At the r2SCAN meta-GGA level, TiInO in P-6m2, no. 187 shows a magnetic moment of 0.00 μ_B/atom.
At the r2SCAN+rVV10 level, HfNiTe in P4/nmm, no. 129 shows a magnetic moment of 0.00 μ_B/atom.